First-principles data

According to r2SCAN+U, Ca2BeMnO5 [Cmc21] has a closest Be–O contact distance of 1.56 Å, a closest Mn–O contact distance of 1.84 Å and a closest Ca–O contact distance of 2.29 Å.